First-principles data

crystal	system	theory	remark	result
otherwise H-terminated Si(111)	reaction SiCl4(g) → SiCl3* + Cl* (dissociative adsorption) at two neighbouring top atoms (bare Si and bare Si), slab model with a 1.15 nm² lateral cell	r²SCAN+rVV10	this method missed its lab check on barriers	activation barrier (from the adsorbed state) 0.55 eV; transition-state energy (relative to the separated reactants) 0.20 eV; reverse barrier 2.79 eV; overall barrier (largest rise from any state to a later one) 0.55 eV
methyl-functionalized amorphous SiO₂ (model of SiOCH) with 2.8 Si-CH₃/nm² and 1.4 OH/nm²	reaction C8H18O3P* + H* → OctPO3H2 at a full inhibitor layer of octylphosphonic acid (bound by OctPO3H2 + OH* → PC8H18O3* + H2O; 0.7 per nm²), 1.45 nm² of surface per supercell	rev-vdW-DF2//r²SCAN+rVV10	r2SCAN+rVV10 missed its lab check on layers' densities and losses; crowded by its periodic images; one patch of a glass that a learned potential made; the products lie above the transition state; the saddle may be that of another motion; the slab may have a lower form	activation barrier 0.86 eV